Relaxed structures from a DFT study of these cases:
- a Ge dangling bond (backed by three Ge) with added OH near the interface of HfO2 on Ge(001)
- a Ge dangling bond (backed by three Ge) near the interface of HfO2 on Ge(001)

They can include metastable forms and reference structures, such as a clean host or a free molecule. Learned potentials proposed many of the starting structures, and made any amorphous part.

A periodic cell (Ge88H4Hf37O87), relaxed in HSE06:
216
Lattice="11.3521 0 0 0 11.3521 0 -0.0988 -0.4446 27.7928" pbc="T T T"
Ge 0.347 2.402 0.481
Ge 8.148 5.501 0.539
Ge 5.862 7.934 0.494
Ge 11.132 8.722 0.482
Ge 2.653 0.02 0.632
Ge 5.113 3.22 0.65
Ge 3.286 4.973 0.629
Ge 8.837 11.212 0.708
Ge 9.834 6.989 1.687
Ge 7.093 9.757 1.72
Ge 4.214 1.358 1.928
Ge 1.46 4.06 1.936
Ge 4.2 6.872 1.928
Ge 6.934 4.073 2.048
Ge 1.317 9.875 2.008
Ge 10.102 1.368 2.086
Ge 11.31 5.589 3.154
Ge 8.503 8.394 3.247
Ge 5.691 11.219 3.19
Ge 2.803 8.396 3.277
Ge 2.797 2.664 3.439
Ge 8.512 2.735 3.359
Ge 5.648 5.594 3.453
Ge 0.038 11.257 3.538
Ge 7.092 1.253 4.693
Ge 9.94 4.226 4.709
Ge 1.373 6.963 4.661
Ge 4.266 9.84 4.677
Ge 4.225 4.13 4.789
Ge 7.103 7.045 4.767
Ge 9.883 9.793 4.757
Ge 1.447 1.32 4.919
Ge 5.698 2.709 6.126
Ge 2.801 5.587 6.119
Ge -0.003 8.389 6.12
Ge 8.497 11.244 6.149
Ge -0.005 2.811 6.187
Ge 8.54 5.636 6.162
Ge 5.679 8.466 6.153
Ge 2.91 11.236 6.214
Ge 9.909 1.353 7.541
Ge 7.109 4.169 7.521
Ge 4.218 7.024 7.515
Ge 1.422 9.809 7.544
Ge 4.327 1.333 7.618
Ge 1.443 4.214 7.604
Ge 9.956 7.037 7.611
Ge 7.106 9.869 7.596
Ge 0.008 -0.072 8.916
Ge 5.66 5.605 8.896
Ge 5.743 -0.069 9.041
Ge 2.901 2.796 8.993
Ge 8.531 2.794 8.965
Ge 0.042 5.637 9.011
Ge 2.829 8.418 8.979
Ge 8.56 8.505 9.019
Ge 1.436 1.341 10.306
Ge 7.059 7.05 10.29
Ge 7.17 1.386 10.43
Ge 4.312 4.245 10.434
Ge 9.987 4.194 10.372
Ge 4.266 9.84 10.359
Ge 1.413 7.069 10.468
Ge 9.988 9.953 10.468
Ge 2.849 -0.063 11.706
Ge 8.52 5.681 11.652
Ge 0.058 2.729 11.758
Ge 5.76 2.803 11.828
Ge 5.661 8.412 11.771
Ge 8.647 0.095 11.922
Ge 2.828 5.628 11.853
Ge 0.05 8.549 11.918
Ge 4.203 1.395 13.105
Ge 7.39 4.131 13.145
Ge 7.08 9.968 13.069
Ge 1.429 4.14 13.201
Ge 9.86 7.089 13.158
Ge 4.241 7.017 13.281
Ge 1.546 9.976 13.311
Ge 10.15 1.459 13.449
Ge 11.024 5.339 14.35
Ge 5.976 5.668 14.295
Ge 5.515 -0.125 14.424
Ge 8.234 8.419 14.518
Ge 2.738 2.611 14.631
Ge 9.291 3.45 14.665
O 6.839 7.258 14.692
Ge 3.201 8.778 14.669
Ge 0.441 0.208 14.875
O 4.346 10.108 15.227
O 0.632 6.463 15.378
O 1.658 1.43 15.547
H 6.299 0.544 15.563
O 3.838 3.226 15.78
H 0.063 7.187 15.813
O 5.99 5.233 16.011
O 8.091 8.865 16.24
O 8.786 3.09 16.313
O 2.582 8.538 16.27
O 11.067 10.837 16.256
O 3.226 5.83 16.352
O 8.532 5.995 16.678
Hf 6.642 7.155 16.837
O 11.185 8.012 17.036
O 5.089 8.233 17.078
Hf 1.842 6.872 17.343
O 4.335 0.664 17.448
Hf 7.534 4.224 17.436
Hf 4.072 4.455 17.441
O 8.062 0.577 17.531
O 5.821 3.099 17.516
Hf 4.098 9.898 17.578
O 2.126 10.665 17.6
O 2.291 3.32 17.916
O 0.241 5.684 17.911
Hf 2.389 1.275 17.973
Hf 0.298 9.768 17.986
Hf 6.233 1.217 18.098
Hf 8.134 9.899 18.131
Hf 9.827 6.763 18.228
O 5.813 5.726 18.337
O 6.145 10.383 18.25
O 7.653 7.776 18.519
Hf 9.712 1.589 18.602
O 0.469 1.286 18.668
O 9.909 10.888 18.673
O 2.789 5.63 18.824
O 1.821 8.322 18.849
O 10.442 3.53 18.94
O 8.006 2.75 18.974
O 8.276 5.298 18.957
O 9.947 8.627 19.095
Hf 0.96 4.245 19.162
O 4.01 9.877 19.589
O 2.828 1.092 19.927
O 4.22 3.717 19.936
Hf 6.763 6.499 19.925
O 5.767 0.989 19.992
O 0.592 10.291 20.027
O 10.196 6.115 20.132
O 7.872 10.233 20.165
Hf 9.107 4.145 20.455
O 5.985 8.216 20.543
O 10.024 1.461 20.658
Hf 2.405 9.112 20.688
Hf 9.802 9.949 20.726
Hf 5.81 10.279 20.7
O 1.187 2.915 20.753
Hf 3.376 5.424 20.806
Hf 0.864 0.905 20.884
O 1.273 5.411 20.905
Hf 4.406 2.081 21.026
O 7.833 5.521 21.317
O 3.324 7.374 21.263
O 5.342 5.801 21.435
O 10.459 4.346 21.944
O 9.408 8.356 21.88
O 8.082 3.121 22.004
Hf 10.882 6.616 21.951
O 0.778 8.292 21.97
O 4.125 9.577 22.03
O 1.91 10.822 22.061
O 10.728 10.972 22.268
O 5.317 0.348 22.351
Hf 5.087 7.786 22.393
O 3.115 1.764 22.527
Hf 0.974 3.93 22.532
O 3.015 4.422 22.542
O 8.087 0.322 22.576
O 5.299 3.145 22.639
Hf 9.423 1.703 22.714
Hf 6.746 4.539 22.714
O 6.665 9.275 22.749
O 0.278 1.937 23.066
O 6.685 6.742 23.349
Hf 3.54 -0.146 23.356
O 9.493 6.398 23.448
Hf 0.568 9.733 23.399
O 0.748 5.809 23.477
Hf 8.311 8.152 23.667
Hf 6.683 -0.213 23.906
Hf 3.717 3.24 24.026
O 2.417 9.667 24.223
O 4.528 7.48 24.318
O 9.477 3.353 24.447
O 10.304 8.935 24.407
O 1.652 3.629 24.58
O 7.249 4.65 24.643
O 9.605 0.914 24.693
O 4.867 10.448 24.726
O 2.856 1.36 24.91
O 4.694 4.726 24.927
O 7.991 9.87 24.906
O 6.952 1.51 25.011
Hf 0.869 1.659 25.04
O 0.367 -0.318 25.085
Hf 9.226 5.335 25.103
Hf 5.986 6.285 25.269
Hf 1.37 5.687 25.429
O 8.025 7.011 25.478
Hf 3.595 8.808 25.606
Hf 9.781 10.477 25.602
Hf 8.548 2.236 25.835
O 2.139 7.446 25.812
O 10.918 5.681 26.116
O 11.006 2.288 26.645
O 5.198 7.786 26.662
O 8.566 4.086 26.949
O 2.465 4.778 26.884
O 8.639 0.418 27.041
H 5.503 2.375 27.042
H 0.424 7.906 27
O 3.298 9.909 27.259
O 6.682 6.037 27.639
O 9.921 9.626 27.613
O 1.465 0.787 27.654

A periodic cell (Ge88H4Hf37O87), relaxed in HSE06:
216
Lattice="11.3521 0 0 0 11.3521 0 -0.0988 -0.4446 27.7928" pbc="T T T"
Ge 0.404 2.391 0.449
Ge 10.955 8.802 0.407
Ge 8.059 5.487 0.541
Ge 5.78 7.944 0.5
Ge 8.653 -0.001 0.63
Ge 2.641 11.287 0.633
Ge 5.032 3.202 0.688
Ge 3.243 4.981 0.658
Ge 9.728 7.014 1.657
Ge 6.99 9.799 1.704
Ge 4.119 6.883 1.944
Ge 4.117 1.341 1.96
Ge 10.021 1.423 1.998
Ge 1.407 4.063 1.952
Ge 1.202 9.854 1.964
Ge 6.843 4.078 2.068
Ge 11.202 5.59 3.135
Ge 8.388 8.413 3.23
Ge 5.584 11.208 3.217
Ge 8.424 2.732 3.344
Ge 2.667 8.379 3.267
Ge 2.705 2.661 3.467
Ge 5.545 5.594 3.47
Ge 11.257 11.264 3.467
Ge 6.991 1.259 4.693
Ge 9.811 4.234 4.701
Ge 1.247 6.959 4.667
Ge 4.119 9.834 4.675
Ge 9.769 9.809 4.739
Ge 4.119 4.134 4.817
Ge 6.982 7.062 4.766
Ge 1.297 1.314 4.894
Ge 5.587 2.702 6.142
Ge 2.663 5.583 6.132
Ge 11.208 8.39 6.119
Ge 11.198 2.802 6.178
Ge 8.397 5.634 6.16
Ge 5.524 8.455 6.154
Ge 2.749 11.229 6.205
Ge 8.373 11.244 6.152
Ge 4.066 7.02 7.544
Ge 4.168 1.331 7.602
Ge 9.764 1.357 7.563
Ge 1.271 4.218 7.596
Ge 6.968 4.174 7.551
Ge 9.802 7.031 7.607
Ge 1.26 9.816 7.558
Ge 6.949 9.871 7.577
Ge 5.487 5.584 8.936
Ge 5.569 -0.084 9.026
Ge 11.195 -0.076 8.953
Ge 2.72 2.795 8.964
Ge 8.391 2.801 9.002
Ge 11.216 5.626 9.028
Ge 2.647 8.412 8.997
Ge 8.379 8.486 8.997
Ge 1.269 1.377 10.32
Ge 6.891 7.049 10.303
Ge 6.986 1.376 10.409
Ge 4.076 4.224 10.446
Ge 9.832 4.201 10.449
Ge 4.082 9.84 10.362
Ge 1.218 7.059 10.493
Ge 9.794 9.906 10.46
Ge 2.679 -0.029 11.701
Ge 8.354 5.72 11.705
Ge 5.528 2.764 11.792
Ge 5.437 8.376 11.768
Ge 8.43 0.035 11.879
Ge 11.284 2.745 11.851
Ge 2.603 5.619 11.902
Ge 11.193 8.525 11.958
Ge 6.833 9.946 13.033
Ge 7.054 4.172 13.066
Ge 4.044 1.365 13.161
Ge 3.992 7.032 13.321
Ge 9.678 7.095 13.305
Ge 1.333 10.034 13.27
Ge 9.921 1.371 13.384
Ge 1.23 4.212 13.397
Ge 8.885 3.305 14.433
Ge 5.69 5.647 14.382
Ge 10.546 5.142 14.456
Ge 7.923 8.397 14.502
Ge 5.285 11.114 14.492
Ge 2.609 2.602 14.707
O 6.524 7.244 14.742
Ge 2.901 8.826 14.669
Ge 0.241 0.227 14.872
O 4.173 9.958 15.323
O 1.445 1.454 15.495
H 6.106 0.426 15.607
O 1.928 8.298 16.029
O 3.605 2.73 16.139
O 8.52 3.08 16.125
O 5.835 5.171 16.081
O 10.732 5.53 16.194
O 7.582 8.953 16.162
O 3.302 5.572 16.325
O 11.048 10.962 16.375
H 0.302 5.628 16.529
O 8.234 6.059 16.585
Hf 6.538 7.178 16.909
O 10.101 8.589 17.139
O 4.643 8.027 17.332
Hf 7.525 4.254 17.411
O 8.303 0.475 17.508
Hf 2.664 7.037 17.483
O 2.294 10.726 17.469
O 5.874 3.028 17.581
Hf 4.132 4.26 17.584
O 4.504 0.631 17.664
Hf 2.534 1.381 17.768
O 0.775 6.258 17.909
Hf 8.429 9.793 17.949
Hf 9.964 6.765 18.037
Hf 0.479 9.768 17.987
Hf 6.468 1.154 18.127
O 2.249 3.416 18.075
Hf 4.181 9.941 18.055
O 6.334 10.291 18.321
O 5.98 5.73 18.414
Hf 9.939 1.498 18.522
O 7.86 7.761 18.493
O 0.642 1.188 18.617
O 10.65 3.501 18.72
O 2.393 8.621 18.811
O 10.146 10.72 18.775
O 8.187 2.694 18.851
O 8.479 5.276 18.875
O 3.141 5.63 18.907
Hf 0.969 4.574 19.203
O 10.822 8.24 19.385
O 2.947 1.172 19.824
O 4.397 3.631 19.915
O 10.529 5.808 19.928
O 6.112 0.994 20.041
Hf 7 6.521 19.956
O 4.259 10.068 20.02
O 0.882 10.33 20.011
O 8.265 9.947 20.055
Hf 9.313 4.024 20.328
O 10.151 1.607 20.549
O 6.153 8.219 20.56
Hf 1.113 1.019 20.74
O 1.282 3.044 20.683
Hf 10.2 9.613 20.676
Hf 6.413 10.322 20.806
Hf 3.609 5.343 20.871
Hf 2.549 9.146 20.882
Hf 4.567 1.958 20.985
O 1.474 5.523 20.971
O 3.505 7.333 21.184
O 8.075 5.444 21.265
O 5.554 5.767 21.41
O 9.41 8.117 21.849
O 10.577 4.398 21.912
Hf 10.943 6.54 21.887
O 8.237 3.028 21.955
O 0.727 8.423 22.02
O 1.89 10.915 22.149
O 7.838 0.2 22.17
O 10.596 10.935 22.235
O 5.283 0.221 22.329
Hf 5.17 7.793 22.396
Hf 9.393 1.421 22.502
O 3.209 1.776 22.473
O 5.426 3.151 22.537
Hf 1.083 3.942 22.517
O 3.862 9.352 22.48
O 3.151 4.426 22.6
Hf 6.918 4.488 22.637
O 6.695 9.26 22.71
O 0.277 1.99 23.051
Hf 3.539 -0.123 23.421
O 0.812 5.824 23.446
O 6.779 6.646 23.375
O 9.605 6.315 23.507
Hf 0.529 9.864 23.494
Hf 8.398 8.027 23.696
Hf 6.702 -0.191 23.898
Hf 3.895 3.186 24.013
O 4.631 7.432 24.336
O 8.792 0.781 24.448
O 10.248 9.006 24.433
O 2.259 9.945 24.522
O 9.558 3.241 24.568
O 1.776 3.666 24.553
O 7.345 4.404 24.623
O 4.917 10.427 24.745
O 6.391 1.655 24.814
O 2.933 1.403 24.907
O 7.849 9.714 24.912
O -0.011 -0.027 24.974
Hf 0.953 1.793 25.017
O 4.793 4.666 24.998
Hf 9.354 5.236 25.153
Hf 6.018 6.238 25.305
Hf 1.457 5.704 25.395
O 8.083 6.856 25.509
Hf 8.041 2.442 25.559
Hf 3.641 8.838 25.564
Hf 9.536 10.575 25.558
O 2.178 7.482 25.704
O 11.014 5.66 26.129
O 11.251 2.438 26.627
O 5.191 7.768 26.644
O 8.398 0.541 26.939
O 2.518 4.849 26.889
H 0.175 7.977 26.89
O 8.463 4.055 26.956
H 5.414 2.349 27.077
O 3.38 9.812 27.325
O 1.441 0.677 27.646
O 6.596 6.026 27.647
O 9.744 9.735 27.558
